DFT results

36H-SiC (P3m1) | DFT (r2SCAN) | heat of formation -0.3 eV per atom; vs experiment: SiC (β, cubic, F-43m): formation enthalpy -65.3 kJ/mol, or -0.338 eV/atom (298 K)
FeHfF6 (P-1) | r2SCAN+U | volume per atom 15 Å^3/atom
MgCa$_4$Sr$_5$ (P4/mmm, No. 123) | DFT (r2SCAN) | calculated density 2.19 g/cm³
MnCo5Pt6 (P2/m) | DFT (r2SCAN) | heat of formation -0.2 eV per atom
CuNi$_4$Ge (C2/m, No. 12) | DFT (r2SCAN) | Ge quadrupolar coupling magnitude 16.6 MHz | max. NQR freq. (Ge) 2.77 MHz
CrN (P6$_3$/mmc, No. 194) | DFT (r2SCAN) | EFG V$_{zz}$ (Cr) -2.08 ×10²¹ V/m² | asymmetry parameter η of the Cr EFG tensor 0.45 | Cr quadrupolar coupling magnitude 7.55 MHz | max. NQR freq. (Cr) 3.90 MHz | EFG V$_{zz}$ (N) 0.67 ×10²¹ V/m² | asymmetry parameter η of the N EFG tensor 0.29
Na2Mg(H2P2O7)2·4H2O (P21/m) | r2SCAN+rVV10 | EFG V$_{zz}$ (Mg) 0.24 ×10²¹ V/m² | asymmetry parameter η of the Mg EFG tensor 0.52 | Mg quadrupolar coupling magnitude 1.14 MHz | max. NQR freq. (Mg) 0.326 MHz
AlGe (Cm, No. 8) | DFT (r2SCAN) | unscreened plasma frequency 6.14 eV | root mean square (RMS) electron velocity on the Fermi surface 11.5 ×10⁵ m/s | ρλ 17.4 ×10⁻¹⁶ Ω m² | min. plasma freq. 2.20 eV | largest intraband plasma frequency 9.88 eV | resistivity–mean free path product along the best axis 7.68 ×10⁻¹⁶ Ω m²
YPt3Al5 (Pnma) | DFT (r2SCAN) | NN Pt–Al separation 2.47 Å | NN Y–Pt separation 3.18 Å
Pb2UO2(TeO3)3 (P21/c) | DFT (r2SCAN) | ΔE$_{hull}$ 0.0 meV per atom | E$_{coh}$ per atom 4.59 eV per atom | calculated density 7.27 g/cm³ | formation energy with SOC -1.661 eV per atom; vs experiment: density 7.42 g/cm³ (monoclinic, calculated from X-ray cell)
Zn$_6$Cu$_2$Ir (P-3m1, No. 164) | DFT (r2SCAN) (remark: metallic, and in good metals electrons carry most of the heat) | ratio of bulk modulus to shear modulus 3.76 | v$_l$ 4.21 km s⁻¹ | transverse sound velocity 1.87 km s⁻¹ | Debye sound velocity v$_D$ 2.11 km s⁻¹ | θ$_D$ 265 K | κ$_{min}$ 0.79 W/(m·K)
Al$_4$Au$_4$Ba$_3$ (I-43m, No. 217) | DFT (r2SCAN) | heat of formation -0.6 eV per atom
CuAg2 (I4/mmm) | DFT (r2SCAN) | volume per atom 15 Å^3/atom
H-type La$_2$Si$_2$O$_7$ (P-1, No. 2) | DFT (r2SCAN) | n(O 2p) per atom summed over filled states 5.0 | DOS-weighted average of E − E$_{VBM}$ over occupied O 2p states -2.29 eV
ZrPa$_3$K$_4$Te$_8$ (R-3m, No. 166) | r2SCAN+rVV10 | density of states at the Fermi energy 0.49 per eV per atom
TlAgZrTeSeS (P21/m) | r2SCAN+rVV10 | n(Tl 6s) per atom summed over filled states 1.9 | occupied Tl 6s band center relative to the Fermi level -5.55 eV | n(Tl 6p) per atom summed over filled states 1.0 | n(Ag 4d) per atom summed over filled states 9.8 | occupied Ag 4d band center relative to the Fermi level -5.10 eV | n(Zr 4d) per atom summed over filled states 2.7